Task: estimate the DFT-PBEsol result for a (101) slab of tetragonal MoNi (space group P4/mmm, No. 123) (slab thickness = 10.7 Å).
Answer: N(E) within ~0.2 eV of EF 1.000 states/eV per atom

Task: estimate the DFT-r2SCAN result for a (100) slab of monoclinic In3GaTe2Se2 (space group C2, No. 5) (slab thickness = 4.1 Å).
Answer: mean distance to the closest neighbouring atom 2.662 angstrom, slab thickness between the outermost nuclei 3.139 angstrom and shortest interatomic distance d_min 2.453 angstrom

Task: estimate the DFT-r2SCAN result for the neutral Ga self-interstitial (Ga_i) in triclinic InGa2AlSb4 (space group P1, No. 1) (relative to the pure elements, supercell of 32 atoms) (remark: doubtful).
Answer: formation energy 1.9 eV

Q: What does vdW-DF-cx give for the (110) surface of L10 IrV (space group P4/mmm) (9.6 Å film) (remark: doubtful: it includes the strain energy of another functional's geometry)?
A: The surface energy per unit area is 3.7 J m⁻².

Experimentally, SiO2 (phase not stated) has a band gap of 9.0 eV (300 K).
Task: estimate the HSE06@PBE result for cubic SiO2 (space group Fd-3m, No. 227).
Answer: calculated energy band gap 7.2 eV

Q: What does DFT-PBE give for tetragonal Ti2AuCu (space group P4mm, No. 99)?
A: The N(E) within ~0.4 eV of EF is 0.614 states/eV per atom.

Task: estimate the r2SCAN+D3(BJ) result for monoclinic BiSbS3 (space group Cm, No. 8).
Answer: hole conductivity effective mass (directional harmonic mean) 2.278 m_e

Q: What does rev-vdW-DF2 give for a free-standing 2D crystal of monoclinic ZrSe3 (space group P21/m, No. 11) (2L)?
A: The VBM depth below vacuum is 5.4 eV.

In the lab, bulk ZnSiAs2 (chalcopyrite, I-42d) shows a smallest direct gap of 2.13 eV (298 K).
Task: estimate the rSCAN result for the (110) surface of chalcopyrite ZnSiAs2 (space group I-42d) (7.9 Å film).
Answer: calculated minimum direct band gap 1.032 eV

When PbF2 (Fm-3m) is measured, the formation enthalpy is -2.3359 eV/atom (beta).
Q: What does SevenNet-0 (machine-learned potential) give for cubic PbF2?
A: The ΔEf is -2.4 eV atom⁻¹.

Q: What does DFT-PBEsol give for a (100) slab of monoclinic MgSiO3 (space group C2/m, No. 12) (slab thickness = 20.7 Å)?
A: The CBM depth below vacuum is 3.2 eV.

Q: What does PW91 give for hexagonal BaCuP (space group P63/mmc, No. 194) (remark: doubtful: it includes the strain energy of another functional's geometry)?
A: The ΔEf is -0.8 eV atom⁻¹.

Task: estimate the DFT-PBE result for P substituting for Ge in SnPbGe2 (space group P-4m2) (25% P).
Answer: length of lattice vector a 4.490 angstrom, c-axis lattice parameter 6.317 angstrom, average distance from the dopant site to its 4 nearest neighbors 2.706 angstrom and atomic volume change ΔΩ/Ω0 0.184 %

Q: What does DFT-PBEsol give for monoclinic Sn2GeSi7C2 (space group Cm, No. 8) (remark: doubtful: the cell and its end members may not have kept one structure)?
A: The energy of mixing ΔE_mix (reference states: Ge3Si7C2 and Sn3Si7C2, both in space group Cm) is 43.15 meV atom⁻¹.

In experiments on SnO (P4/nmm), the electron affinity is 3.8 eV (printed film about 4 nm thick, UPS).
Q: What does PBE+D3(BJ) give for a free-standing 2D crystal of orthorhombic SnO (space group Pmn21, No. 31) (4L)?
A: The CBM depth below vacuum is 3.4 eV.

Q: What does GLLB-SC give for monoclinic As2PN5 (space group Cm, No. 8)?
A: The electron effective mass is 0.33 m_e.